First-principles data

SbI3 on an otherwise clean Cu(111) surface, coverage 1.14 per nm², reacted: split into Sb (on Cu) and 3 × I (on Cu), 3 I-Sb bonds opened / vdW-DF2 / shortest bond length between an Sb atom of the adsorbate and an Cu atom of the surface: 2.60 Å